Calculated properties

[r²SCAN] eta-Ti3N2, pressure: 10 GPa (remark: without LO-TO splitting): highest optical phonon frequency at Γ = 583 cm⁻¹